Calculated properties

Calculations on hexagonal intermetallic ZrCo₆Sn₆ (P6/mmm) with r2SCAN yield a states at the Fermi level per eV per atom of its element (Zr 4d) of 0.35, a states at the Fermi level per eV per atom of its element (Co 3d) of 0.56, a states at the Fermi level per eV per atom of its element (Sn 5s) of 0.010 and a states at the Fermi level per eV per atom of its element (Sn 5p) of 0.072. Calculations on hexagonal scandium molybdenum boride Sc₂MoB₆ (P6/mmm) with r2SCAN yield a states at the Fermi level per eV per atom of its element (Sc 3d) of 0.17, a states at the Fermi level per eV per atom of its element (Mo 4d) of 0.53 and a states at the Fermi level per eV per atom of its element (B 2p) of 0.043. With r2SCAN, we obtain for orthorhombic Ti₅Si₂P₂ (Cmce) a states at the Fermi level per eV per atom of its element (Ti 3d) of 0.49, a states at the Fermi level per eV per atom of its element (Si 3p) of 0.043 and a states at the Fermi level per eV per atom of its element (P 3p) of 0.042. With r2SCAN, we obtain for tetragonal YCoSiN (P4/nmm) a states at the Fermi level per eV per atom of its element (Y 4d) of 0.34, a states at the Fermi level per eV per atom of its element (Co 3d) of 0.90, a states at the Fermi level per eV per atom of its element (Si 3p) of 0.22 and a states at the Fermi level per eV per atom of its element (N 2p) of 0.14. Calculations on orthorhombic intermetallic Y₂Ga₂Sn (Cmmm) with r2SCAN yield a states at the Fermi level per eV per atom of its element (Y 4d) of 0.64, a states at the Fermi level per eV per atom of its element (Ga 4s) of 0.055, a states at the Fermi level per eV per atom of its element (Ga 4p) of 0.19, a states at the Fermi level per eV per atom of its element (Sn 5s) of 0.13 and a states at the Fermi level per eV per atom of its element (Sn 5p) of 0.34. With r2SCAN, we obtain for monoclinic hafnium zirconium sulfide HfZrS (C2/m) a states at the Fermi level per eV per atom of its element (Hf 5d) of 0.33, a states at the Fermi level per eV per atom of its element (Zr 4d) of 0.41 and a states at the Fermi level per eV per atom of its element (S 3p) of 0.025. Calculations on tetragonal intermetallic YNi₄In₈ (I4/mmm) with r2SCAN yield a states at the Fermi level per eV per atom of its element (Y 4d) of 0.65, a states at the Fermi level per eV per atom of its element (Ni 3d) of 0.55, a states at the Fermi level per eV per atom of its element (In 5s) of 0.046 and a states at the Fermi level per eV per atom of its element (In 5p) of 0.18. Calculations on trigonal intermetallic Sc₂Rh₃In (P-3m1) with r2SCAN yield a states at the Fermi level per eV per atom of its element (Sc 3d) of 0.23, a states at the Fermi level per eV per atom of its element (Rh 4d) of 0.12, a states at the Fermi level per eV per atom of its element (In 5s) of 0.004 and a states at the Fermi level per eV per atom of its element (In 5p) of 0.18.